Compound, Symmetry, System, Functional, Remark, Formation enthalpy [eV/atom]
LiY3S3Se2, "P-62m, No. 189", -, SCAN, -, -1.7
ordered Hf0.8Ti0.2Se2, "C2/m, No. 12", "sheet, 1-layer slab", PET-MAD-S 1.6+D3(BJ) (machine-learned potential), -, -1.4
Ba3In2O6, "I4/mmm, No. 139", -, DFT-PBE, doubtful: it includes the strain energy of another functional's geometry, -2.2
ordered MoSe1.4Te0.6, "Cm, No. 8", "sheet, 1-layer slab", PBE+D3(BJ), -, -0.4
Pb4SnSe5, I4/mmm, -, DFT-PBEsol, doubtful: it includes the strain energy of another functional's geometry, -0.5
YSc4Al2N7, "Cm, No. 8", -, DFT-PBE, doubtful: it includes the strain energy of another functional's geometry, -1.6
MgZnAl4O8, F-43m, -, DFT-PBEsol, -, -2.8
ordered Li0.5K0.5F, "I-42d, No. 122", -, DFT-r2SCAN, doubtful: it includes the strain energy of another functional's geometry, -3.0
InAlPAs, "R3m, No. 160", -, DFT-PBEsol, doubtful: it includes the strain energy of another functional's geometry, -0.3
Cd2Bi2S4IBr, Cm, -, MACE-MPA-0 (machine-learned potential), -, -0.6
Ga2Al3As5, Imm2, -, DFT-PBE, doubtful: it includes the strain energy of another functional's geometry, -0.4
ordered SrTe0.75Se0.25, "Pm-3m, No. 221", -, PET-OMAD-S (machine-learned potential), -, -1.8
full-Heusler TiRu2Al, -, -, DFT (LDA), doubtful: it includes the strain energy of another functional's geometry, -0.7
Mg2HfSiAs4, "I-4, No. 82", -, SevenNet-l3i5 (machine-learned potential), -, -0.4
Mg3Zn2CdTe6, "Cm, No. 8", -, DFT-PBEsol, -, -0.6
ordered Sn0.2Si0.3Ge0.5, "C2, No. 5", -, r2SCAN+rVV10, doubtful: it includes the strain energy of another functional's geometry, 0.0
Sb4Se3Te3, C2/m, -, PET-OMat-S (machine-learned potential), -, -0.2
W5Au3, "Im-3m, No. 229", -, PET-OMat-S (machine-learned potential), -, 0.6
MgZn2O3, "Cm, No. 8", -, SevenNet-l3i5 (machine-learned potential), -, -1.8
GaAl2AsSb2, "Imm2, No. 44", -, DFT-PBEsol, -, -0.2
Sc4COCl4, "P2/m, No. 10", -, PBE+D3(BJ), -, -2.1
HfSnS2Se2, "P2/m, No. 10", "sheet, 1-layer slab", rev-vdW-DF2, -, -0.9
Ta2PdS6, "C2/m, No. 12", "sheet, 1-layer slab", DFT-PBE, doubtful: it includes the strain energy of another functional's geometry, -0.9
InCu3O2, P2, -, DFT-PBE, doubtful, -0.4